DFT results

W4LaN5 (space group P4/mmm, tetragonal) by r²SCAN => E_form -0.85 eV/atom
PtSiO4 (space group P-1, triclinic) by r²SCAN => E_form -1.74 eV/atom